Calculated properties

DFT (PBE) gives GaSCl (space group No. 109) a formation energy of -0.90 eV per atom.
r2SCAN+rVV10 predicts that NaLaHf2O6 (space group Fm-3m) has a formation energy of -3.45 eV per atom.
As measured, PbS (Fm-3m) has a formation enthalpy of -100.4 kJ/mol, or -0.5203 eV/atom (298 K). DFT (PBE) gives PbS (space group No. 160) a formation energy of -0.45 eV per atom.
r2SCAN+D4 predicts that BiXeF₇ (space group No. 1) has a formation energy of -1.53 eV per atom.
r2SCAN meta-GGA gives V₃CN (space group No. 1) a formation energy of -0.90 eV per atom.
r2SCAN meta-GGA predicts that BaAuSn (space group No. 194) has a formation energy of -0.77 eV per atom.
DFT (PBEsol) gives Mn₅CH₃ (space group No. 63) a formation energy of -0.12 eV per atom.
DFT (PBE) predicts that PtB (space group No. 194) has a formation energy of 0.07 eV per atom.